Simulation summary

* CsKMg2As2 in P4mm: r2SCAN+rVV10 electron density of states mass 0.19 m_e, effective density of conduction states at 300 K 2e+18 per cm³, distance to the next conduction band 0.29 eV, hole mass 0.80 m_e, hole density of states mass 2.1 m_e, effective density of valence states at 300 K 7.4e+19 per cm³
* CuMgScSe₃ in P2₁/m: r2SCAN electron density of states mass 0.88 m_e, effective density of conduction states at 300 K 2.1e+19 per cm³, distance to the next conduction band 0.27 eV, hole mass 0.70 m_e, hole density of states mass 2.1 m_e, effective density of valence states at 300 K 7.6e+19 per cm³
* C₆H₁₀ClN₃ in C2/c: r2SCAN+rVV10 electron density of states mass 11 m_e, effective density of conduction states at 300 K 9e+20 per cm³, distance to the next conduction band 0.00 eV, hole mass 7.4 m_e, hole density of states mass 5.4 m_e, effective density of valence states at 300 K 3.2e+20 per cm³
* LiBa₂AgO₄ in P4/mmm: r2SCAN electron density of states mass 1.8 m_e, effective density of conduction states at 300 K 6e+19 per cm³, distance to the next conduction band 3.55 eV, hole mass 1.9 m_e, hole density of states mass 1.8 m_e, effective density of valence states at 300 K 6.2e+19 per cm³
* defect chalcopyrite cadmium gallium selenide: r2SCAN+rVV10 electron density of states mass 0.17 m_e, effective density of conduction states at 300 K 1.8e+18 per cm³, distance to the next conduction band 1.31 eV, hole mass 0.94 m_e, hole density of states mass 1.9 m_e, effective density of valence states at 300 K 6.7e+19 per cm³
* BaSiN₂ in Pnma: r2SCAN electron density of states mass 1.7 m_e, effective density of conduction states at 300 K 5.4e+19 per cm³, distance to the next conduction band 0.43 eV, hole mass 0.75 m_e, hole density of states mass 2.8 m_e, effective density of valence states at 300 K 1.2e+20 per cm³
* K₃LaBi₂S₆ in C2/m: r2SCAN+rVV10 electron density of states mass 1.4 m_e, effective density of conduction states at 300 K 4e+19 per cm³, distance to the next conduction band 0.74 eV, hole mass 1.7 m_e, hole density of states mass 6.7 m_e, effective density of valence states at 300 K 4.4e+20 per cm³
* Cs2PuO2F4 in C2/m: r2SCAN electron density of states mass 22 m_e, effective density of conduction states at 300 K 2.6e+21 per cm³, distance to the next conduction band of its spin 0.25 eV, distance to the conduction bottom of the other spin 0.36 eV, hole density of states mass 23 m_e, effective density of valence states at 300 K 2.9e+21 per cm³
* C₁₈H₂₈CoF₆O₆ in P1̄: r2SCAN+rVV10 electron density of states mass 15 m_e, effective density of conduction states at 300 K 1.5e+21 per cm³, distance to the next conduction band of its spin 0.14 eV, distance to the conduction bottom of the other spin 0.17 eV, hole mass 47 m_e, hole density of states mass 9.6 m_e
* Na₂YbMoO₄(PO₄) in Ibca: r2SCAN electron density of states mass 27 m_e, effective density of conduction states at 300 K 3.5e+21 per cm³, distance to the next conduction band of its spin 0.00 eV, distance to the conduction bottom of the other spin 3.14 eV, hole mass 40 m_e, hole density of states mass 15 m_e
* Cs₂Mo₂O₅(HAsO₄)₂·H₂O in P1̄: r2SCAN electron density of states mass 19 m_e, effective density of conduction states at 300 K 2e+21 per cm³, distance to the next conduction band 0.00 eV, hole density of states mass 24 m_e, effective density of valence states at 300 K 3e+21 per cm³, distance to the next valence band 0.00 eV
* Sm2O3 in Ia-3: r2SCAN electron density of states mass 0.53 m_e, effective density of conduction states at 300 K 9.8e+18 per cm³, distance to the next conduction band 0.50 eV, hole mass 5.5 m_e, hole density of states mass 13 m_e, effective density of valence states at 300 K 1.2e+21 per cm³
* Sr₃TiNb₄O₁₅ in Pc: r2SCAN electron density of states mass 1.8 m_e, effective density of conduction states at 300 K 5.9e+19 per cm³, distance to the next conduction band 0.00 eV, hole mass 3.9 m_e, hole density of states mass 6.6 m_e, effective density of valence states at 300 K 4.3e+20 per cm³
* CoFeAlSe₄ in P4₁22: r2SCAN electron density of states mass 2.6 m_e, effective density of conduction states at 300 K 1.1e+20 per cm³, distance to the next conduction band of its spin 0.00 eV, hole mass 5.5 m_e, hole density of states mass 6.1 m_e, effective density of valence states at 300 K 3.8e+20 per cm³
* TlFeF₄ in C2/c: r2SCAN+U electron density of states mass 29 m_e, effective density of conduction states at 300 K 4e+21 per cm³, distance to the next conduction band of its spin 0.11 eV, hole mass 2.0 m_e, hole density of states mass 2.2 m_e, effective density of valence states at 300 K 8e+19 per cm³
* CuInSiS₄ in I4̄: r2SCAN electron density of states mass 0.31 m_e, effective density of conduction states at 300 K 4.3e+18 per cm³, distance to the next conduction band 1.11 eV, hole mass 1.9 m_e, hole density of states mass 4.2 m_e, effective density of valence states at 300 K 2.1e+20 per cm³
* cubic elpasolite Cs₂NaGdF₆: r2SCAN electron density of states mass 33 m_e, effective density of conduction states at 300 K 4.9e+21 per cm³, distance to the next conduction band of its spin 0.14 eV, distance to the conduction bottom of the other spin 0.86 eV, hole mass 22 m_e, hole density of states mass 21 m_e
* RbLiPbBr₄ in P2₁/m: r2SCAN+rVV10 electron density of states mass 4.4 m_e, effective density of conduction states at 300 K 2.3e+20 per cm³, distance to the next conduction band 0.00 eV, hole mass 2.1 m_e, hole density of states mass 3.4 m_e, effective density of valence states at 300 K 1.6e+20 per cm³
* LuNbO₄ (lutetium niobate) in P2/c: r2SCAN electron density of states mass 4.6 m_e, effective density of conduction states at 300 K 2.5e+20 per cm³, distance to the next conduction band 0.14 eV, hole mass 2.3 m_e, hole density of states mass 2.3 m_e, effective density of valence states at 300 K 9e+19 per cm³
* Na₂AuP in Cmcm: r2SCAN electron density of states mass 0.30 m_e, effective density of conduction states at 300 K 4.1e+18 per cm³, distance to the next conduction band 0.53 eV, hole mass 0.63 m_e, hole density of states mass 0.68 m_e, effective density of valence states at 300 K 1.4e+19 per cm³
* K₄Ho₃BiTe₈ in R3̄m: r2SCAN+rVV10 electron density of states mass 1.2 m_e, effective density of conduction states at 300 K 3.3e+19 per cm³, distance to the next conduction band 0.00 eV, hole mass 0.69 m_e, hole density of states mass 1.3 m_e, effective density of valence states at 300 K 3.7e+19 per cm³
* KBiP₂S₆ in P2₁: r2SCAN electron density of states mass 8.1 m_e, effective density of conduction states at 300 K 5.7e+20 per cm³, distance to the next conduction band 0.03 eV, hole mass 2.0 m_e, hole density of states mass 2.2 m_e, effective density of valence states at 300 K 8.3e+19 per cm³
* RbHoSnBr₆ in P312: r2SCAN+rVV10 electron density of states mass 2.0 m_e, effective density of conduction states at 300 K 7.3e+19 per cm³, distance to the next conduction band 0.16 eV, hole mass 5.1 m_e, hole density of states mass 5.7 m_e, effective density of valence states at 300 K 3.4e+20 per cm³
* Rb₂NaAlP₂ in Ibam: r2SCAN+rVV10 electron density of states mass 0.23 m_e, effective density of conduction states at 300 K 2.8e+18 per cm³, distance to the next conduction band 0.29 eV, hole mass 2.1 m_e, hole density of states mass 4.2 m_e, effective density of valence states at 300 K 2.2e+20 per cm³